DFT (r2SCAN) predicts that Ba2Zn2O2TeSe (P3m1) has a largest component of the Pockels tensor of 3.17 pm/V, a max. electro-optic FOM (n³r) of 29.2 pm/V and a largest electro-optic n³r normalised to the permittivity along the field of 3.41 pm/V.